Calculations on the Au–H complex (Au_Si–Hᵢ) in elemental silicon (Si) (charge +1, spin 1/2, about C1 symmetry, nucleus: Si with 4 Si at 2.35 to 2.36 Å, 3.78 Å from the atom with the most spin) with HSE06 (remark: the isotropic part lacks core polarization) yield a ²⁹Si principal hyperfine coupling constant (smallest in magnitude) of -10.3 MHz, a ²⁹Si hyperfine parameter A2 (principal values ordered by magnitude) of -10.7 MHz and a largest-magnitude principal value of the ²⁹Si hyperfine tensor of -23.4 MHz.